First-principles data

When the band of the skeletal bend at N bonded to two C, Hf and Si (mixed with the skeletal bend at Si bonded to N and three Si; Hf-N stretch of N bonded to two C, Hf and Si; one mode per cell) at the reacting site after the step Hf(NEtMe)4 → Hf(NEtMe)3* + NEtMe* on bare Si(100), with buckled dimers (p(2×2)) (1.2 nm² cell) is calculated with DFT (PBEsol) (remark: the product may have lower forms), the wave number (harmonic) is 478 cm-1. When the band of the O-H stretch of OH bonded to Si (3 modes per cell) at the reacting site before the step O-H* + MoOCl4 → O-MoOCl3* + HCl on OH-terminated α-cristobalite SiO2(101) with 4.9 single Si-OH groups per nm² (1.6 nm² cell) is calculated with DFT (PBEsol) (remark: such values missed their lab check in r2SCAN+rVV10), the harmonic freq. (intensity-weighted avg.) is 3587 cm-1.